Simulation summary

Within r2SCAN with spin–orbit coupling, silver metasilicate (P212121, orthorhombic) (remark: The undoped crystal's own electrons and holes change the coefficient by 10 μV/K or more up to 10¹⁹ per cm³ at 900 K, and the second set's often at heavier doping and lower temperature too. Those values, of which some even have their sign reversed, hang on the gap, and on giving electrons and holes the same relaxation time. r2SCAN usually makes a gap too narrow. HSE06 gives these bands a gap of 2.00 eV) is found to have a undoped conductivity over relaxation time (a, 600 K) of 0.00057 ×10¹⁸ per Ω m s, a undoped conductivity over relaxation time (a, 900 K) of 0.026 ×10¹⁸ per Ω m s, a undoped conductivity over relaxation time (b, 600 K) of 0.00045 ×10¹⁸ per Ω m s, a undoped conductivity over relaxation time (b, 900 K) of 0.021 ×10¹⁸ per Ω m s, a undoped conductivity over relaxation time (c, 600 K) of 0.00059 ×10¹⁸ per Ω m s and a undoped conductivity over relaxation time (c, 900 K) of 0.028 ×10¹⁸ per Ω m s. Sr2Ag(BO3)2 (C2/m, monoclinic) was studied in r2SCAN and HSE06, where its static dielectric constant equals 10.